{"formula": "rock-salt YBi", "sg": "Fm-3m", "case": "(001) surface, 9.5 Å film", "xc": "r²SCAN+rVV10", "remark": "doubtful: it includes the strain energy of another functional's geometry", "E_surf [J/m^2]": 0.68}
{"formula": "TaNbN2", "sg": "P-6m2", "case": "(11-20) surface, 8.9 Å film", "xc": "PET-OMAD-S (machine-learned potential)", "E_surf [J/m^2]": 2.55}
{"formula": "chalcopyrite AgInTe2", "case": "(1 1 0) surface, thickness t = 9.1 Å", "xc": "r2SCAN", "E_surf [J/m^2]": 0.29}
{"formula": "trigonal CaBe2As2", "sg": "P-3m1", "case": "(11-20) surface, thickness t = 5.7 Å", "xc": "optB86b-vdW", "remark": "doubtful: it includes the strain energy of another functional's geometry", "E_surf [J/m^2]": 0.92}
{"formula": "orthorhombic Nb2AsP", "sg": "Imm2", "case": "(0 1 0) surface, thickness t = 3.4 Å", "xc": "MACE-MPA-0 (machine-learned potential)", "E_surf [J/m^2]": 1.83}
{"formula": "rhombohedral KNaI2", "sg": "R-3m", "case": "(11-20) surface, thickness t = 7.1 Å", "xc": "r2SCAN", "remark": "doubtful: it includes the strain energy of another functional's geometry", "E_surf [J/m^2]": 0.21}
{"formula": "rhombohedral Al2CTe", "sg": "R3m", "case": "(11-20) surface, thickness t = 7.3 Å", "xc": "PBEsol", "E_surf [J/m^2]": 0.60}
{"formula": "monoclinic Ni2Cu3", "sg": "C2/m", "case": "(0 0 1) surface, thickness t = 8.0 Å", "xc": "r2SCAN", "remark": "doubtful: it includes the strain energy of another functional's geometry", "E_surf [J/m^2]": 2.52}
{"formula": "Ti3MoCN", "sg": "Imm2", "case": "(010) surface, 6.3 Å film", "xc": "PBE+rVV10L", "remark": "doubtful: it includes the strain energy of another functional's geometry", "E_surf [J/m^2]": 2.21}
{"formula": "sinoite (Si2N2O)", "case": "(1 1 0) surface, thickness t = 18.8 Å", "xc": "PBE", "remark": "doubtful: it includes the strain energy of another functional's geometry", "E_surf [J/m^2]": 1.80}
{"formula": "monoclinic WTi5C6", "sg": "C2/m", "case": "(1 0 0) surface, thickness t = 19.2 Å", "xc": "LDA", "E_surf [J/m^2]": 2.04}
{"formula": "cubic Fe3Sn", "sg": "Fm-3m", "case": "(1 1 0) surface, thickness t = 6.3 Å", "xc": "LDA", "remark": "doubtful: it includes the strain energy of another functional's geometry", "E_surf [J/m^2]": 2.09}
{"formula": "orthorhombic Al2Cu", "sg": "Immm", "case": "(0 0 1) surface, thickness t = 8.3 Å", "xc": "PET-MAD-S 1.6 (machine-learned potential)", "E_surf [J/m^2]": 1.14}
{"formula": "monoclinic Sc2AlIn3N6", "sg": "C2/m", "case": "(0 1 0) surface, thickness t = 9.5 Å", "xc": "PET-MAD-S 1.6 (machine-learned potential)", "E_surf [J/m^2]": 2.03}
{"formula": "cubic Mg2Si", "case": "(1 1 0) surface, thickness t = 11.2 Å", "xc": "WC", "remark": "doubtful: it includes the strain energy of another functional's geometry", "E_surf [J/m^2]": 0.91}
{"formula": "PbSnSb2", "sg": "P-6m2", "case": "(11-20) surface, 10.3 Å film", "xc": "PBE", "E_surf [J/m^2]": 0.29}